With vdW-DF-C09, we obtain for hexagonal CoMoGe [No. 186] (at 6 GPa) (remark: doubtful: it includes the strain energy of another functional's geometry) a H − H(Pnma) of 68.93 meV/atom.
Calculations on tetragonal hydrogen chloride [No. 107] (at 1.5 GPa) with RPA@r2SCAN yield a H − H(Pnma) of 11.24 meV/atom.